When Al12HfMg16 (#160) is calculated with DFT-r2SCAN, the mean Bader basin volume (Mg) is 8.2 Å³, the mean Bader basin volume (Hf) is 23.2 Å³ and the mean Bader basin volume (Al) is 34.2 Å³. When ZnNb3Ta4 (#123) is calculated with DFT-r2SCAN, the colour CIELAB (L*) is 80, the colour CIELAB (a*) is 1, the colour CIELAB (b*) is 7 and the colour CIELAB (C*) is 8. We ran r²SCAN+rVV10 on TlPdH2Cl8 (P-1) and found that its sizes of spin moments (with spin-orbit coupling, Pd) is 0.54 μB. When Ir5RuNb6 (#12) is calculated with DFT-r2SCAN, the states at the Fermi level is 0.82 per eV per atom. When La6GeAs3Cl2 (C2/m) is calculated with r²SCAN+rVV10, the absorption of a small sphere in water (400 to 700 nm) is 13 μm²/μm³ and the absorption of a small sphere in water (700 to 1350 nm) is 17 μm²/μm³. When Co6ZrGe6 (#191) is calculated with DFT-r2SCAN, the unscreened plasma energy of free electrons is 3.48 eV, the least unscreened plasma energy over polarisations is 2.22 eV, the sunlight absorbed by an opaque piece is 46 %, the daylight through a 10 nm film is 28 % and the mean interband ε2 from 800 to 2500 nm is 32. We ran r²SCAN+rVV10 on RbCeRhS3 (P21/m) and found that its states at the Fermi level is 0.47 per eV per atom. When PdNb4Ta4 (#139) is calculated with DFT-r2SCAN, the mean Bader charge (Ta) is 0.18 e, the mean Bader charge (Nb) is 0.16 e and the mean Bader charge (Pd) is -1.34 e. We ran r²SCAN+U on TiCr2O5 (#63) and found that its Curie temperature is 87 K, its mean field temperature is 132 K, its Curie Weiss temperature is 132 K, its magnon bandwidth is 42 meV, its spin wave stiffness is 39 meV Å² and its exchange stiffness is 1.0 pJ/m. When Mg5Sn6 (Immm) is calculated with DFT-r2SCAN, the permittivity at 633 nm (ε1) is -23 and the permittivity at 633 nm (ε2) is 4.3. When NpRb2O2F4 (#12) is calculated with DFT-HSE06, the calculated band gap is 4.21 eV. We ran r²SCAN+U on FeZnCa2Si4O12 (#5) and found that its electron mass (along [10−1]) is 0.42 m_e, its electron mass (along b) is 0.44 m_e and its electron mass (at 23° from the normal to the ab plane) is 0.45 m_e. When Nb2SeSBr2 (Imm2) is calculated with DFT-r2SCAN, the calculated band gap is 0.31 eV. When TiNp2K3S6 (#12) is calculated with r²SCAN shifted to the HSE06 gap, the refractive index at 589 nm (at 30° from b) is 0.98, the refractive index at 589 nm (at 30° from a) is 1.85 and the refractive index at 589 nm (perpendicular to the ab plane) is 2.25. We ran DFT-r2SCAN on InPdEr (#189) and found that its plasma frequency is 3.78 eV, its rms Fermi velocity is 3.87 ×10⁵ m/s, its resistivity times mean free path is 16.2 ×10⁻¹⁶ Ω m², its lowest plasma frequency is 2.92 eV, its highest plasma frequency is 5.09 eV and its resistivity times mean free path along best axis is 9.47 ×10⁻¹⁶ Ω m². We ran DFT-r2SCAN on PbBa4O5 (#79) and found that its electron mass (in the ab plane) is 0.89 m_e and its electron mass (along c) is 0.52 m_e.